Simulation summary

## Cd0.233Mg0.767CN2 [No. 166], disordered solid solution
r2SCAN meta-GGA results
atomic volume: 11.4 Å3/atom

## Mg2NbN3 [No. 15], vacant N site, 8f site at (0.16, 0.43, 0.07)
r2SCAN with HSE06 band edges results
remark: further charges may be stable
(+3/+2) triple donor level above the valence band: 0.35 eV
(+3/+2) triple donor level below the conduction band: 1.96 eV
(+2/+1) double donor level above the valence band: 0.93 eV
(+2/+1) double donor level below the conduction band: 1.38 eV

## RhF3(10-11) surface [No. 167], terminated by a half layer of Rh, with F beneath, from the bulk band edges
r2SCAN meta-GGA results
E_vac − E_CBM: 5.10 eV

## Ag2ZrF6(1 1 0) surface [No. 136], F-terminated, with 2 F beneath
r2SCAN meta-GGA results
outward relaxation of surface F atoms relative to the slab center: 0.00 angstrom